First-principles data

BaSr3O3 (space group Imm2) was studied in HSE06 hybrid DFT, where its theoretical energy gap equals 0.65 eV.